Simulation summary

Within r²SCAN+rVV10, triclinic CoTa₂S₆ [No. 2] is found to have a largest atom-resolved magnetic moment of 1.90 Bohr magnetons, a volume magnetization μ_0M of 0.00 T and an energy gain of the FM state over the most stable alternative spin configuration of -182 meV per magnetic atom.
Within DFT-r2SCAN, monoclinic Lu₂RuO₅ [No. 14] is found to have a largest atom-resolved magnetic moment of 1.15 Bohr magnetons, a volume magnetization μ_0M of 0.00 T and an energy gain of the FM state over the most stable alternative spin configuration of -9 meV per magnetic atom.